Task: estimate the r²SCAN result for Rh₃MgCa₂ (space group #194).
Answer: unscreened Drude plasma energy 3.67 eV, smallest principal value of unscreened ħω_p 1.65 eV, energy of the lowest plasmon mode 7.85 eV, solar-weighted absorptance of an optically thick sample 38 %, daylight transmission at 10 nm thickness 23 % and hyperbolic bandwidth 0.00 eV

Task: estimate the r²SCAN result for Sn₂PdIrCa (space group #129).
Answer: unscreened Drude plasma energy 4.35 eV, smallest principal value of unscreened ħω_p 3.21 eV, energy of the lowest plasmon mode 12.31 eV, LSPR quality factor −ε′/ε″ (λ = 633 nm) 0.97, solar-weighted absorptance of an optically thick sample 35 % and daylight transmission at 10 nm thickness 43 %